First-principles data

When magnesium-site platinum (Pt$_{\mathrm{Mg}}$) in akimotoite (MgSiO$_{3}$) (1 in 8) is calculated with DFT (PBEsol), the net spin magnetisation per cell is 2 μ_B and the largest local spin magnetic moment μ$_{spin}$ is 1.194 μ_B.